formula  symmetry  case  functional  remark  result
Ga2AlInPAs3  Pm  1 + 1 superlattice  PBEsol  doubtful  reciprocal of the direction-averaged inverse hole effective mass 0.122 mₑ
tetragonal SnSi3  I-42d  -  r²SCAN  -  reciprocal of the direction-averaged inverse hole effective mass 0.215 mₑ
monoclinic Ru2P2SeS  Pc  m/n superlattice, m = 2, n = 2  PBEsol  -  reciprocal of the direction-averaged inverse hole effective mass 0.619 mₑ
monoclinic RuPSe  P21/c  -  mBJ  -  reciprocal of the direction-averaged inverse hole effective mass 0.625 mₑ
hexagonal ZnCsP  P63/mmc  -  PBEsol  -  reciprocal of the direction-averaged inverse hole effective mass 0.187 mₑ; G_Hill 26.11 GPa; VRH-averaged elastic modulus E 63.87 GPa; elastic constant C11 99.31 GPa; elastic constant C12 28.84 GPa; elastic constant C13 9.77 GPa
trigonal MoWP2Br2  P3m1  -  mTASK  doubtful: the gap is so narrow that the bands may be inverted  reciprocal of the direction-averaged inverse hole effective mass 1.853 mₑ
LuScH2Br4  P-6m2  1 + 1 superlattice  rev-vdW-DF2  -  reciprocal of the direction-averaged inverse hole effective mass 1.389 mₑ
monoclinic GaAlSc2N4  Pm  m/n superlattice, m = 1, n = 1  TASK  -  reciprocal of the direction-averaged inverse hole effective mass 1.452 mₑ
monoclinic SnPbCdZnRb4  Cm  -  r²SCAN  -  reciprocal of the direction-averaged inverse hole effective mass 0.994 mₑ
trigonal BiZnBaH  P3m1  -  PBEsol  -  reciprocal of the direction-averaged inverse hole effective mass 0.073 mₑ
rhombohedral Zn5CdS6  R3  -  GLLB-SC  -  reciprocal of the direction-averaged inverse hole effective mass 0.499 mₑ
rhombohedral GaAlAg2O4  R-3m  m/n superlattice, m = 2, n = 2  PBEsol  doubtful  reciprocal of the direction-averaged inverse hole effective mass 0.757 mₑ
orthorhombic disodium metasilicate  Cmc21  -  LDA  doubtful  reciprocal of the direction-averaged inverse hole effective mass 3.040 mₑ
SnS2  I-42d  -  PBEsol  -  reciprocal of the direction-averaged inverse hole effective mass 0.557 mₑ
NaTaO3  R3c  -  HSE06  doubtful  reciprocal of the direction-averaged inverse hole effective mass 4.393 mₑ
tetragonal InHg2LiS4  I-4  -  LDA  -  reciprocal of the direction-averaged inverse hole effective mass 0.319 mₑ
Sr2SiGeO6  P4/mmm  1 + 1 superlattice  PBEsol  -  reciprocal of the direction-averaged inverse hole effective mass 0.899 mₑ; G_Hill 141.7 GPa; VRH-averaged elastic modulus E 343.5 GPa; median ħω of optical transitions 10.18 eV; Poisson's ratio (Hill) 0.212; polycrystalline longitudinal sound velocity 8.080 km s⁻¹
hexagonal BaKSb  P63/mmc  -  HSEsol  -  reciprocal of the direction-averaged inverse hole effective mass 0.183 mₑ; G_Hill 14.94 GPa; VRH-averaged elastic modulus E 37.58 GPa; elastic constant C11 47.04 GPa; elastic constant C12 26.17 GPa; elastic constant C13 9.75 GPa
AlGaTe3  Imm2  1 + 1 superlattice  LDA (VWN)  -  reciprocal of the direction-averaged inverse hole effective mass 0.318 mₑ
tetragonal CuCa2LiO4  P4/mmm  -  r²SCAN  -  reciprocal of the direction-averaged inverse hole effective mass 0.947 mₑ
AlInSe2  Pmmn  2 + 2 superlattice  MS-B86bl  doubtful: the gap is so narrow that the bands may be inverted  reciprocal of the direction-averaged inverse hole effective mass 0.155 mₑ
rhombohedral GaInCu2O4  R-3m  m/n superlattice, m = 2, n = 2  PBEsol  doubtful  reciprocal of the direction-averaged inverse hole effective mass 2.683 mₑ
cubic BiHgSrNa  F-43m  -  HSE06  -  reciprocal of the direction-averaged inverse hole effective mass 0.246 mₑ
monoclinic SrBaO4  C2/m  m/n superlattice, m = 1, n = 1  AM05  doubtful  reciprocal of the direction-averaged inverse hole effective mass 3.214 mₑ